{"formula": "ZrTiSnS₆", "sg": "R3, rhombohedral", "xc": "rev-vdW-DF2", "formation energy [eV per atom]": -1.2}